We ran transition-state theory on rev-vdW-DF2//r2SCAN+rVV10 (no better than guessing on published processes) on the initial uptake of tricarbonyl(trimethylenemethane)ruthenium after the inhibitor N,N-dimethylaniline (100 Pa; a full layer wherever it stays) on bare Ru(0001) versus methylated amorphous SiO2 (a model of SiOCH), with 2.8 Si-CH3 and 1.4 OH per nm² (precursor at 10 Pa) (remark: this method missed its lab check on sticking probabilities; first steps on ideal surfaces, not a film's selectivity; one patch of a glass that a learned potential made; the slab may have a lower form; this approach missed its lab check on selectivity; uptake on Ru(0001) is rough; uptake on SiOCH may be too low) and found that its log10 of the ratio of the uptake rate on Ru(0001) to that on SiOCH at 150 °C is -5.5.